EV93 gives Bi$_4$SSe$_3$Te$_2$ (R3m) an electron effective mass of 0.19 m_e.
LDA predicts that CoRe$_2$Sn$_3$ (Cmmm) has a density of states within about 0.2 eV of the Fermi level of 0.839 states/eV per atom.